DFT results

At the PBEsol level, Co2Ni (P-3m1) shows a lattice constant a of 2.444 Å, a lattice constant c of 6.005 Å, a density of 9.438 g/cm³, a mean distance to the nearest neighbour of 2.426 Å and a shortest distance between two atoms of 2.416 Å.